At the PBEsol level, a W atom occupying a Nb lattice site (W_Nb) in TaNbO5 in P2/m (substitution level 1/4) shows a unit cell dimension a of 3.828 Å, a lattice constant b of 7.706 Å, a mean distance between the dopant and its 6 nearest neighbours of 1.940 Å and a relative change in volume per atom of -0.451 %.